ωB97M-V/SMD//B3LYP-D4 with 12 explicit outer waters run on aqueous equilibrium [Zr(OH)(H2O)6]³⁺ + H2O ⇌ [Zr(OH)2(H2O)6]²⁺ + H⁺ (remark: this method missed its lab check; the method's mean absolute error on like measurements is 1.6 log units; a structure keeps a stray imaginary mode) finished: pKa at 25 °C = 1.2, standard Gibbs energy of reaction at 25 °C = 6.8 kJ/mol
PBE0-D3(BJ)/SMD//B3LYP-D4 with 12 explicit outer waters run on [WO(OH)4(H2O)]⁻ = [WO(OH)5]²⁻ + H⁺ (aqueous) (remark: the same calculation in ωB97M-V/SMD missed its lab check; the method's mean absolute error on like measurements is 2.2 log units) finished: pKa at 25 °C = 10.2
r²SCAN-D4/SMD//B3LYP-D4 with 12 explicit outer waters run on reaction [CdF(H2O)5]⁺ ⇌ [CdF(OH)(H2O)3] + H2O + H⁺ in aqueous solution (remark: the same calculation in ωB97M-V/SMD missed its lab check; the method's mean absolute error on like measurements is 2.6 log units) finished: pKa at 25 °C = 8.9
r²SCAN-D4/SMD//B3LYP-D4 with 12 explicit outer waters run on the aqueous equilibrium [Co(C6H4O2)(H2O)4] ⇌ [Co(C6H4O2)(OH)(H2O)]⁻ + 2 H2O + H⁺, ligand, in any protonation state: catecholate (remark: the same calculation in ωB97M-V/SMD missed its lab check; the method's mean absolute error on like measurements is 2.6 log units) finished: pKa at 25 °C = 12.2
r²SCAN-D4/SMD//B3LYP-D4 with 12 explicit outer waters run on ionization equilibrium [FeF(H2O)5]⁺ ⇌ H⁺ + [FeF(OH)(H2O)4] in aqueous media (remark: the same calculation in ωB97M-V/SMD missed its lab check; the method's mean absolute error on like measurements is 2.6 log units) finished: pKa at 25 °C = 7.5
PBE0-D3(BJ)/SMD//B3LYP-D4 with no outer waters and a literature proton hydration energy run on ionization equilibrium [Co(NO3)(H2O)5]⁺ ⇌ H⁺ + [Co(NO3)(OH)(H2O)4] in aqueous media, ligand, in any protonation state: nitrate (remark: the same calculation in ωB97M-V/SMD missed its lab check; the method's mean absolute error on like measurements is 4.1 log units) finished: pKa at 25 °C = 11.8
ωB97M-V/SMD//B3LYP-D4 with 12 explicit outer waters plus a DLPNO-CCSD(T) correction found without them run on aqueous-phase deprotonation step [Cu(OH)(H2O)] → [Cu(OH)2]⁻ + H⁺ (remark: the same calculation in ωB97M-V/SMD missed its lab check; the method's mean absolute error on like measurements is 1.9 log units) finished: pKa at 25 °C = 10.5
PBE0-D3(BJ)/SMD//B3LYP-D4 with no outer waters and a literature proton hydration energy run on aqueous-phase deprotonation step [Cu(C3H3O4)(H2O)2] → [Cu(C3H2O4)(H2O)2]⁻ + H⁺, ligand, in any protonation state: malonate (remark: the same calculation in ωB97M-V/SMD missed its lab check; the method's mean absolute error on like measurements is 4.1 log units) finished: pKa at 25 °C = 10.6
PBE0-D3(BJ)/SMD//B3LYP-D4 with 12 explicit outer waters run on the aqueous equilibrium [Ni(C3H4N2)(H2O)5]²⁺ ⇌ [Ni(C3H4N2)(OH)(H2O)4]⁺ + H⁺, ligand, in any protonation state: pyrazole (remark: the same calculation in ωB97M-V/SMD missed its lab check; the method's mean absolute error on like measurements is 2.2 log units) finished: pKa at 25 °C = 7.1
ωB97M-V/C-PCM//B3LYP-D4 with no outer waters and a literature proton hydration energy run on the aqueous equilibrium [GeCl(OH)3] + H2O ⇌ [GeCl(OH)4]⁻ + H⁺ (remark: the same calculation in ωB97M-V/SMD missed its lab check) finished: pKa at 25 °C = 0.8
LC-ωPBE-D3(BJ)/SMD//B3LYP-D4 with no outer waters and a literature proton hydration energy run on aqueous-phase deprotonation step [Nb(C6H6O7)(OH)3] → [Nb(C6H5O7)(OH)3]⁻ + H⁺, ligand, in any protonation state: citrate (remark: the same calculation in ωB97M-V/SMD missed its lab check; the method's mean absolute error on like measurements is 4.1 log units) finished: pKa at 25 °C = 0.0
ωB97M-V/SMD//B3LYP-D4 with no outer waters and a literature proton hydration energy run on [Co(C6H5O7)(H2O)3]⁻ = [Co(C6H5O7)(OH)(H2O)2]²⁻ + H⁺ (aqueous), ligand, in any protonation state: citrate (remark: this method missed its lab check; the method's mean absolute error on like measurements is 4.1 log units) finished: pKa at 25 °C = 13.2, standard Gibbs energy of reaction at 25 °C = 75.3 kJ/mol
PBE0-D3(BJ)/SMD//B3LYP-D4 with 12 explicit outer waters run on the aqueous equilibrium [RuO2F(OH)(H2O)] ⇌ [RuO2F(OH)2]⁻ + H⁺ (remark: the same calculation in ωB97M-V/SMD missed its lab check; the method's mean absolute error on like measurements is 2.2 log units; a closed shell was kept, though an open one is lower) finished: pKa at 25 °C = 3.5
ωB97M-V/SMD//B3LYP-D4 with 12 explicit outer waters run on the aqueous equilibrium [Sn(C3H4N2)(H2O)3]²⁺ ⇌ [Sn(C3H4N2)(OH)(H2O)2]⁺ + H⁺, ligand, in any protonation state: pyrazole (remark: this method missed its lab check; the method's mean absolute error on like measurements is 1.6 log units) finished: pKa at 25 °C = 1.9, standard Gibbs energy of reaction at 25 °C = 11.0 kJ/mol
ωB97M-V/C-PCM//B3LYP-D4 with no outer waters and a literature proton hydration energy run on acid dissociation [Cd(OH)2(H2O)3] ⇌ [Cd(OH)3(H2O)]⁻ + H2O + H⁺ in aqueous solution (remark: the same calculation in ωB97M-V/SMD missed its lab check) finished: pKa at 25 °C = 14.4
LC-ωPBE-D3(BJ)/SMD//B3LYP-D4 with no outer waters and a literature proton hydration energy run on acid dissociation equilibrium [Co(NH3)(H2O)5]³⁺ ⇌ [Co(NH3)(OH)(H2O)4]²⁺ + H⁺ in water (remark: the same calculation in ωB97M-V/SMD missed its lab check; the method's mean absolute error on like measurements is 4.1 log units) finished: pKa at 25 °C = -3.7
ωB97M-V/C-PCM//B3LYP-D4 with no outer waters and a literature proton hydration energy run on [PtCl3(H2O)]⁻ = [PtCl3(OH)]²⁻ + H⁺ (aqueous) (remark: the same calculation in ωB97M-V/SMD missed its lab check) finished: pKa at 25 °C = 8.1
ωB97M-V/SMD//B3LYP-D4 with no outer waters and a literature proton hydration energy run on [La(HO2)(H2O)7]2+ = [La(HO2)(OH)(H2O)6]+ + H+ (aqueous), ligand, in any protonation state: peroxide (remark: this method missed its lab check; the method's mean absolute error on like measurements is 4.1 log units) finished: pKa at 25 °C = 12.6, standard Gibbs energy of reaction at 25 °C = 71.7 kJ/mol
PBE0-D3(BJ)/SMD//B3LYP-D4 with no outer waters and a literature proton hydration energy run on aqueous-phase deprotonation step [Ge(C2O4)(OH)2(H2O)2] → [Ge(C2O4)(OH)3(H2O)]⁻ + H⁺, ligand, in any protonation state: oxalate (remark: the same calculation in ωB97M-V/SMD missed its lab check; the method's mean absolute error on like measurements is 4.1 log units) finished: pKa at 25 °C = -2.0
r²SCAN-D4/SMD//B3LYP-D4 with 12 explicit outer waters run on the aqueous equilibrium [BiCl2(H2O)6]⁺ ⇌ [BiCl2(OH)(H2O)2] + 3 H2O + H⁺ (remark: the same calculation in ωB97M-V/SMD missed its lab check; the method's mean absolute error on like measurements is 2.6 log units) finished: pKa at 25 °C = -1.8
DLPNO-CCSD(T)/CBS//B3LYP-D4 plus ωB97M-V/SMD solvation with no outer waters and a literature proton hydration energy run on reaction [BiF2(H2O)5]⁺ ⇌ [BiF2(OH)(H2O)2] + 2 H2O + H⁺ in aqueous solution (remark: the same calculation in ωB97M-V/SMD missed its lab check; the method's mean absolute error on like measurements is 4.4 log units) finished: pKa at 25 °C = -0.9
LC-ωPBE-D3(BJ)/SMD//B3LYP-D4 with no outer waters and a literature proton hydration energy run on reaction [Ag(H2O)5]⁺ ⇌ [Ag(OH)(H2O)] + 3 H2O + H⁺ in aqueous solution (remark: the same calculation in ωB97M-V/SMD missed its lab check; the method's mean absolute error on like measurements is 4.1 log units; a structure keeps a stray imaginary mode) finished: pKa at 25 °C = 9.7
ωB97M-V/SMD//B3LYP-D4 with 12 explicit outer waters plus a DLPNO-CCSD(T) correction found without them run on the aqueous equilibrium [Si(C4H5O6)(OH)3] ⇌ [Si(C4H4O6)(OH)3]⁻ + H⁺, ligand, in any protonation state: L-tartrate (remark: the same calculation in ωB97M-V/SMD missed its lab check; the method's mean absolute error on like measurements is 1.9 log units) finished: pKa at 25 °C = 3.9
LC-ωPBE-D3(BJ)/SMD//B3LYP-D4 with no outer waters and a literature proton hydration energy run on the aqueous equilibrium [Zr(C2H4NO2)(OH)3(H2O)] ⇌ [Zr(C2H4NO2)(OH)4]⁻ + H⁺, ligand, in any protonation state: glycinate (remark: the same calculation in ωB97M-V/SMD missed its lab check; the method's mean absolute error on like measurements is 4.1 log units) finished: pKa at 25 °C = 9.7
r²SCAN-D4/SMD//B3LYP-D4 with 12 explicit outer waters run on ionization equilibrium [Ni(NO3)(H2O)5]⁺ ⇌ H⁺ + [Ni(NO3)(OH)(H2O)4] in aqueous media, ligand, in any protonation state: nitrate (remark: the same calculation in ωB97M-V/SMD missed its lab check; the method's mean absolute error on like measurements is 2.6 log units) finished: pKa at 25 °C = 6.0
LC-ωPBE-D3(BJ)/SMD//B3LYP-D4 with no outer waters and a literature proton hydration energy run on the aqueous equilibrium [Pb(C2H3N3)(H2O)5]²⁺ ⇌ [Pb(C2H2N3)(H2O)3]⁺ + 2 H2O + H⁺, ligand, in any protonation state: 1,2,4-triazole (remark: the same calculation in ωB97M-V/SMD missed its lab check; the method's mean absolute error on like measurements is 4.1 log units) finished: pKa at 25 °C = 5.0
r²SCAN-D4/SMD//B3LYP-D4 with no outer waters and a literature proton hydration energy run on the aqueous equilibrium [Mo(OH)2(H2O)4]⁺ ⇌ [Mo(OH)3(H2O)3] + H⁺ (remark: the same calculation in ωB97M-V/SMD missed its lab check; the method's mean absolute error on like measurements is 4.0 log units) finished: pKa at 25 °C = 8.7
PBE0-D3(BJ)/SMD//B3LYP-D4 with 12 explicit outer waters run on the aqueous equilibrium [CdCl3(H2O)3]⁻ ⇌ [CdCl3(OH)(H2O)]²⁻ + H2O + H⁺ (remark: the same calculation in ωB97M-V/SMD missed its lab check; the method's mean absolute error on like measurements is 2.2 log units) finished: pKa at 25 °C = 7.7
LC-ωPBE-D3(BJ)/SMD//B3LYP-D4 with no outer waters and a literature proton hydration energy run on ionization equilibrium [Fe(C6H4O2)(H2O)4]⁺ ⇌ H⁺ + [Fe(C6H4O2)(OH)(H2O)3] in aqueous media, ligand, in any protonation state: catecholate (remark: the same calculation in ωB97M-V/SMD missed its lab check; the method's mean absolute error on like measurements is 4.1 log units; a ligand is largely a radical, so the oxidation state is only formal) finished: pKa at 25 °C = 12.0
LC-ωPBE-D3(BJ)/SMD//B3LYP-D4 with no outer waters and a literature proton hydration energy run on equilibrium [GeF(OH)4]⁻(aq) + H2O ⇌ [GeF(OH)5]²⁻(aq) + H⁺(aq) (remark: the same calculation in ωB97M-V/SMD missed its lab check; the method's mean absolute error on like measurements is 4.1 log units) finished: pKa at 25 °C = 21.7
LC-ωPBE-D3(BJ)/SMD//B3LYP-D4 with no outer waters and a literature proton hydration energy run on the aqueous equilibrium [Cu(C2H6O7P2)(H2O)3] + H2O ⇌ [Cu(C2H5O7P2)(H2O)4]⁻ + H⁺, ligand, in any protonation state: 1-hydroxyethane-1,1-diphosphonate (remark: the same calculation in ωB97M-V/SMD missed its lab check; the method's mean absolute error on like measurements is 4.1 log units) finished: pKa at 25 °C = 10.5
PBE0-D3(BJ)/SMD//B3LYP-D4 with 12 explicit outer waters run on the aqueous equilibrium [SnCl2(H2O)2] ⇌ [SnCl2(OH)]⁻ + H2O + H⁺ (remark: the same calculation in ωB97M-V/SMD missed its lab check; the method's mean absolute error on like measurements is 2.2 log units) finished: pKa at 25 °C = -0.6